DFT-HSE06 gives In on Si's site next to interstitial Fe in diamond cubic Si [Fd-3m] (charge 0, spin 3/2, about C2v symmetry, nucleus: Fe with 9 Si at 2.42 to 2.81 Å and 1 In at 2.74 Å, part of the defect and with the most spin) a net spin on the atom (in its Voronoi cell) of 2.749 electrons, a net s spin on the atom (in its PAW sphere) of 0.017 electrons, a net p spin on the atom (in its PAW sphere) of 0.015 electrons and a net d spin on the atom (in its PAW sphere) of 2.685 electrons.
r2SCAN on HSE06 geometries gives Ti replacing Si in 4H-SiC (4H polytype, charge -1, spin 1/2, on the quasi-cubic site of Si, about C1 symmetry, nucleus: Si with 4 C at 1.84 to 1.91 Å, 3.02 Å from the atom with the most spin) (remark: not fully relaxed; sensitive to the k-mesh) a net spin on the atom (in its Voronoi cell) of 0.011 electrons.